Calculated properties

## orthorhombic lithium tantalum bismuth oxide (Li6TaBiO8) (Fmm2)
DFT (PBEsol) results
remark: doubtful
hole mass (harmonic mean over directions): 2.500 m_e

## triclinic Rb2InBiBrCl5 (P1)
DFT (r2SCAN) results
hole mass (harmonic mean over directions): 0.348 m_e
energy of mixing from Rb2InBiCl6 and Rb2InBiBr6 in the R3 structure: -1.059 meV/atom

## Nb2Rh2InSb (I-42d)
rVV10 results
remark: doubtful: the gap is so narrow that the bands may be inverted
hole mass (harmonic mean over directions): 0.231 m_e

## trigonal Ba4AlIn3Sn4H4 (P3m1)
DFT (PBEsol) results
hole mass (harmonic mean over directions): 0.074 m_e
energy of mixing from BaInSnH and BaAlSnH in the P3m1 structure: 1.409 meV/atom

## monoclinic ZrGe3O8 (P2)
DFT (r2SCAN) results
remark: doubtful
hole mass (harmonic mean over directions): 2.346 m_e

## In2NbVO8 (I-4)
hybrid DFT (HSE06) results
hole mass (harmonic mean over directions): 1.832 m_e

## monoclinic ordered CdI1.25Br0.75 (Pm)
rVV10 results
remark: doubtful: it relaxed to a cell whose proportions differ from the given one's by over 8%
hole mass (harmonic mean over directions): 0.893 m_e
shear modulus (Hill average): 8.95 GPa
Young's modulus (Hill average): 23.46 GPa
highest zone-centre vibration of the computed cell: 152.7 cm⁻¹
energy of mixing from CdBr2 and CdI2 in the R-3m structure: 6.589 meV/atom
Poisson's ratio (Hill average): 0.311

## orthorhombic yttrium niobium iridium antimonide (YNbIr2Sb2) (Pmn21)
DFT (PBEsol) results
hole mass (harmonic mean over directions): 0.556 m_e
shear modulus (Hill average): 65.95 GPa
Young's modulus (Hill average): 172.0 GPa
Poisson's ratio (Hill average): 0.304
longitudinal speed of sound in a polycrystal: 4.691 km/s

## CsHSe (P21/m)
DFT (r2SCAN) results
hole mass (harmonic mean over directions): 1.038 m_e

## monoclinic CaLi4AsP (P2/m)
LMBJ results
hole mass (harmonic mean over directions): 0.464 m_e

## monoclinic In3Ga3STe5 (Cm), atomically thin sheet, 1 layer
r2SCAN+D3(BJ) results
hole mass (harmonic mean over directions): 0.446 m_e

## monoclinic cesium potassium osmium oxide (Cs2K2OsO4) (C2/m)
DFT (r2SCAN) results
remark: doubtful
hole mass (harmonic mean over directions): 5.620 m_e

## monoclinic indium hafnium selenide (In2HfSe3) (P21/m), atomically thin sheet, 2 layers
rVV10 results
hole mass (harmonic mean over directions): 0.496 m_e

## monoclinic CdSnGe2O6 (C2/c)
DFT (r2SCAN) results
hole mass (harmonic mean over directions): 1.561 m_e

## monoclinic MgCd2ZnTeS3 (Cm)
DFT (r2SCAN) results
hole mass (harmonic mean over directions): 0.398 m_e
energy of mixing from MgCd2ZnTe4 and MgCd2ZnS4 in the P-42m structure: 38.65 meV/atom

## monoclinic cesium rubidium silver sulfide (CsRbAg2S6) (C2)
DFT (r2SCAN) results
hole mass (harmonic mean over directions): 2.080 m_e
energy of mixing from CsAgS3 and RbAgS3 in the C2/c structure: 2.849 meV/atom

## cubic yttrium scandium rhodium telluride (YSc3Rh4Te4) (P-43m)
DFT (r2SCAN) results
hole mass (harmonic mean over directions): 0.194 m_e
energy of mixing from ScRhTe and YRhTe in the F-43m structure: 8.423 meV/atom

## monoclinic sodium lanthanum lutetium arsenide (Na6LaLuAs4) (C2/m)
DFT (r2SCAN) results
hole mass (harmonic mean over directions): 0.576 m_e

## tetragonal Al2GeS (I-42d)
rSCAN results
hole mass (harmonic mean over directions): 0.550 m_e

## tetragonal Rb2SnBr2Cl4 (I4/mmm)
HISS results
remark: doubtful
hole mass (harmonic mean over directions): 1.364 m_e

## tetragonal strontium calcium zinc nitride (SrCaZnN2) (I4mm)
r2SCAN+SOC results
remark: doubtful
hole mass (harmonic mean over directions): 0.836 m_e

## monoclinic ordered PbSe0.375S0.625 (P2/m)
LAK results
remark: doubtful
hole mass (harmonic mean over directions): 0.200 m_e

## monoclinic cesium lithium cadmium oxide (CsLiCd3O4) (Cm)
DFT (LDA) results
hole mass (harmonic mean over directions): 0.789 m_e

## tetragonal sodium beryllium phosphide (NaBeP) (P4/nmm)
DFT (r2SCAN) results
hole mass (harmonic mean over directions): 0.385 m_e